the reaction RuO4(g) + 4 CO(g) → Ru(s) + 4 CO2(g)
functional: r2SCAN+rVV10//rev-vdW-DF2
remark: this method missed its lab check, putting depositions too far uphill
ΔE_rxn (electronic): -10.17 eV
reaction Gibbs energy at 200 °C with all gaseous species at partial pressures of 1 bar: -8.90 eV
reaction Gibbs energy at 300 °C with all gaseous species at partial pressures of 1 bar: -8.69 eV
reaction Gibbs energy at 400 °C with all gaseous species at partial pressures of 1 bar: -8.48 eV

reaction 3 MoO2I2(g) + 4 CO(g) → Mo(s) + 2 MoOI3(g) + 4 CO2(g)
functional: optB88-vdW//rev-vdW-DF2
remark: this method missed its lab check, putting depositions too far uphill
ΔE_rxn (electronic): -2.45 eV
reaction Gibbs energy at 200 °C with all gaseous species at partial pressures of 1 bar: -1.25 eV
reaction Gibbs energy at 300 °C with all gaseous species at partial pressures of 1 bar: -1.06 eV
reaction Gibbs energy at 400 °C with all gaseous species at partial pressures of 1 bar: -0.87 eV